Simulation summary

At the r²SCAN level, RuRh (space group P3̄m1, no. 164) shows a reflection dip wavelength λ_dip of 670 nm and a reflectivity at the dip of 69 %. At the r2SCAN+rVV10 level, C10H18N8NiO2 (space group P-1) shows a 45 component of the elastic stiffness tensor in Voigt notation of -3.2 GPa, a 46 component of the elastic stiffness tensor in Voigt notation of -9.4 GPa and a 56 component of the elastic stiffness tensor in Voigt notation of 2.8 GPa. At the r²SCAN level, Cu₅Al₂ (space group Cccm, no. 66) shows a reflection dip wavelength λ_dip of 420 nm and a reflectivity at the dip of 44 %. At the r2SCAN+rVV10 level, Rb2Tc3Se6 (space group C2/c) shows a shortest Se–Se distance of 2.43 Å, a Tc–Se nearest-neighbor distance of 2.48 Å and a Rb–Se nearest-neighbor distance of 3.30 Å.